At the AM05 level, cubic NbMo (Pm-3m) ([110] axis strained uniaxially by -3%) shows a near-Fermi-level density of states (DOS, window half-width ≈ 0.2 eV) of 0.568 states/eV per atom, a mean Fermi velocity ⟨vF⟩ of 8.499 10⁵ m/s, a strain energy per atom of 11.01 meV atom⁻¹ and an axial stress under uniaxial loading (tensile positive) of -6.780 GPa.

At the HSE06 level, tetragonal Sc3PtNi2 (P4/mmm) shows a near-Fermi-level density of states (DOS, window half-width ≈ 0.2 eV) of 0.482 states/eV per atom, a Voigt–Reuss–Hill shear modulus of 52.73 GPa, a VRH Young's modulus of 138.4 GPa, a C11 of 193.2 GPa, a C12 of 78.14 GPa and a C13 of 89.66 GPa.